compound & space group & case & method & remark & result \\
\hline
CsSCN & Pnma, #62 & electrons & HSE06 + SOC & - & S at carrier concentration 1e+18 cm⁻³ and T = 900 K -745 uV/K; S at carrier concentration 1e+19 cm⁻³ and T = 900 K -547 uV/K; S at carrier concentration 1e+20 cm⁻³ and T = 900 K -350 uV/K; S at carrier concentration 1e+21 cm⁻³ and T = 900 K -162 uV/K \\
C$_4$H$_{14}$F$_5$N$_2$Sc & Ibam, #72 & electrons & HSE06 + SOC & - & S at carrier concentration 1e+18 cm⁻³ and T = 900 K -851 uV/K; S at carrier concentration 1e+19 cm⁻³ and T = 900 K -653 uV/K; S at carrier concentration 1e+20 cm⁻³ and T = 900 K -454 uV/K; S at carrier concentration 1e+21 cm⁻³ and T = 900 K -253 uV/K \\
GaS & P-6m2 & holes & HSE06 + SOC & - & S at carrier concentration 1e+21 cm⁻³ and T = 900 K 78 uV/K \\
SrZnOSe & P63mc & holes & HSE06 + SOC & - & S at carrier concentration 1e+18 cm⁻³ and T = 900 K 648 uV/K; S at carrier concentration 1e+19 cm⁻³ and T = 900 K 450 uV/K; S at carrier concentration 1e+20 cm⁻³ and T = 900 K 264 uV/K; S at carrier concentration 1e+21 cm⁻³ and T = 900 K 119 uV/K \\
Cu$_2$HgGeSe$_2$S$_2$ & Fmm2, #42 & holes & HSE06 + SOC & - & S at carrier concentration 1e+18 cm⁻³ and T = 900 K 461 uV/K; S at carrier concentration 1e+19 cm⁻³ and T = 900 K 523 uV/K; S at carrier concentration 1e+20 cm⁻³ and T = 900 K 332 uV/K; S at carrier concentration 1e+21 cm⁻³ and T = 900 K 160 uV/K \\
vacancy-ordered double perovskite Rb2PdBr6 & Fm-3m & holes & HSE06 + SOC & - & S at carrier concentration 1e+18 cm⁻³ and T = 900 K 697 uV/K; S at carrier concentration 1e+19 cm⁻³ and T = 900 K 597 uV/K; S at carrier concentration 1e+20 cm⁻³ and T = 900 K 401 uV/K; S at carrier concentration 1e+21 cm⁻³ and T = 900 K 209 uV/K \\
elpasolite Cs$_2$NaLaCl$_6$ & - & electrons & HSE06 + SOC & - & S at carrier concentration 1e+18 cm⁻³ and T = 900 K -777 uV/K; S at carrier concentration 1e+19 cm⁻³ and T = 900 K -579 uV/K; S at carrier concentration 1e+20 cm⁻³ and T = 900 K -382 uV/K; S at carrier concentration 1e+21 cm⁻³ and T = 900 K -192 uV/K \\
AuCa$_{2}$N & No. 63 & hole-type charge carriers & r2SCAN + SOC & The undoped crystal's own electrons and holes change the coefficient by 10 μV/K or more up to 10²⁰ per cm³ at 300 K, up to 10²⁰ at 600 K and up to 10²¹ at 900 K, and the second set's often at heavier doping and lower temperature too. Those values, of which some even have their sign reversed, hang on the overlap, and on giving electrons and holes the same relaxation time. r2SCAN can close a real gap. HSE06 gives these bands no gap & S at carrier concentration 1e+20 cm⁻³ and T = 900 K -1 uV/K \\
Hf$_2$TlC MAX phase & - & holes & HSE06 + SOC & - & S at carrier concentration 1e+18 cm⁻³ and T = 900 K 8 uV/K; S at carrier concentration 1e+19 cm⁻³ and T = 900 K 8 uV/K; S at carrier concentration 1e+20 cm⁻³ and T = 900 K 9 uV/K \\
PdSi$_3$P$_2$ & P1, #1 & holes & HSE06 + SOC & - & S at carrier concentration 1e+18 cm⁻³ and T = 900 K -28 uV/K \\
anti-PbCl2-type Cs$_2$S & - & electrons & HSE06 + SOC & - & S at carrier concentration 1e+18 cm⁻³ and T = 900 K -503 uV/K; S at carrier concentration 1e+19 cm⁻³ and T = 900 K -309 uV/K; S at carrier concentration 1e+20 cm⁻³ and T = 900 K -147 uV/K \\
ZrSnO$_4$ & I$\bar{4}$m2, #119 & holes & HSE06 + SOC & - & S at carrier concentration 1e+18 cm⁻³ and T = 900 K 912 uV/K; S at carrier concentration 1e+19 cm⁻³ and T = 900 K 714 uV/K; S at carrier concentration 1e+20 cm⁻³ and T = 900 K 516 uV/K; S at carrier concentration 1e+21 cm⁻³ and T = 900 K 321 uV/K \\
LaYCu2O2S2 & P4mm & electrons & HSE06 + SOC & - & S at carrier concentration 1e+20 cm⁻³ and T = 900 K -174 uV/K; S at carrier concentration 1e+21 cm⁻³ and T = 900 K -91 uV/K \\
Bi$_3$AsTe$_6$ & R3m, #160 & electrons & HSE06 + SOC & - & S at carrier concentration 1e+18 cm⁻³ and T = 900 K -14 uV/K; S at carrier concentration 1e+19 cm⁻³ and T = 900 K -39 uV/K \\
Ta3Ru5B2 & P4/mbm & electrons & r2SCAN + SOC & The undoped crystal's own electrons and holes change the coefficient by 10 μV/K or more up to 10²¹ per cm³ at 300 K, up to 10²¹ at 600 K and up to 10²¹ at 900 K, and the second set's often at heavier doping and lower temperature too. Those values hang on the overlap, and on giving electrons and holes the same relaxation time. r2SCAN can close a real gap. HSE06 gives these bands no gap & S at carrier concentration 1e+18 cm⁻³ and T = 900 K -8 uV/K; S at carrier concentration 1e+19 cm⁻³ and T = 900 K -8 uV/K \\
RbCdZrF7 & Cmcm & electrons & HSE06 + SOC & - & S at carrier concentration 1e+21 cm⁻³ and T = 900 K -49 uV/K \\
AgIn3As2S2 & P-4m2 & holes & r2SCAN + SOC & The undoped crystal's own electrons and holes change the coefficient by 10 μV/K or more up to 10¹⁸ per cm³ at 300 K, up to 10¹⁹ at 600 K and up to 10²⁰ at 900 K, and the second set's often at heavier doping and lower temperature too. Those values, of which some even have their sign reversed, hang on the gap, and on giving electrons and holes the same relaxation time. r2SCAN usually makes a gap too narrow. HSE06 gives these bands a gap of 0.66 eV & S at carrier concentration 1e+19 cm⁻³ and T = 900 K 2 uV/K \\
C14 HfAl$_2$ & - & electrons & HSE06 + SOC & - & S at carrier concentration 1e+18 cm⁻³ and T = 900 K -2 uV/K; S at carrier concentration 1e+19 cm⁻³ and T = 900 K -3 uV/K; S at carrier concentration 1e+20 cm⁻³ and T = 900 K -6 uV/K \\
Cu$_2$Te$_2$Se$_5$ & C2/m, #12 & electrons & r2SCAN + SOC & The undoped crystal's own electrons and holes change the coefficient by 10 μV/K or more up to 10²⁰ per cm³ at 300 K, up to 10²¹ at 600 K and up to 10²¹ at 900 K, and the second set's often at heavier doping and lower temperature too. Those values, of which some even have their sign reversed, hang on the overlap, and on giving electrons and holes the same relaxation time. r2SCAN can close a real gap & S at carrier concentration 1e+20 cm⁻³ and T = 900 K 4 uV/K \\
SrTiSiO$_5$ & C2/c, #15 & electrons & HSE06 + SOC & - & S at carrier concentration 1e+18 cm⁻³ and T = 900 K -816 uV/K; S at carrier concentration 1e+19 cm⁻³ and T = 900 K -617 uV/K; S at carrier concentration 1e+20 cm⁻³ and T = 900 K -419 uV/K; S at carrier concentration 1e+21 cm⁻³ and T = 900 K -222 uV/K \\
Ba$_5$Sb$_2$OSe & P4/mmm, #123 & electrons & HSE06 + SOC & - & S at carrier concentration 1e+18 cm⁻³ and T = 900 K -500 uV/K; S at carrier concentration 1e+19 cm⁻³ and T = 900 K -316 uV/K; S at carrier concentration 1e+20 cm⁻³ and T = 900 K -157 uV/K; S at carrier concentration 1e+21 cm⁻³ and T = 900 K -100 uV/K \\
SrCuSb & P63/mmc & electrons & r2SCAN + SOC & The undoped crystal's own electrons and holes change the coefficient by 10 μV/K or more up to 10²⁰ per cm³ at 300 K, up to 10²⁰ at 600 K and up to 10²¹ at 900 K, and the second set's often at heavier doping and lower temperature too. Those values, of which some even have their sign reversed, hang on the overlap, and on giving electrons and holes the same relaxation time. r2SCAN can close a real gap. HSE06 gives these bands a gap of 0.23 eV & S at carrier concentration 1e+19 cm⁻³ and T = 900 K 8 uV/K \\
L21 Fe$_2$NbAl & - & holes & HSE06 + SOC & - & S at carrier concentration 1e+18 cm⁻³ and T = 900 K 627 uV/K; S at carrier concentration 1e+19 cm⁻³ and T = 900 K 437 uV/K; S at carrier concentration 1e+20 cm⁻³ and T = 900 K 253 uV/K; S at carrier concentration 1e+21 cm⁻³ and T = 900 K 124 uV/K \\
Sr3In4Pb & Cmcm & holes & r2SCAN + SOC & The undoped crystal's own electrons and holes change the coefficient by 10 μV/K or more up to 10²⁰ per cm³ at 300 K, up to 10²¹ at 600 K and up to 10²¹ at 900 K, and the second set's often at heavier doping and lower temperature too. Those values hang on the overlap, and on giving electrons and holes the same relaxation time. r2SCAN can close a real gap. HSE06 gives these bands no gap & S at carrier concentration 1e+18 cm⁻³ and T = 900 K 3 uV/K; S at carrier concentration 1e+19 cm⁻³ and T = 900 K 4 uV/K; S at carrier concentration 1e+20 cm⁻³ and T = 900 K 6 uV/K \\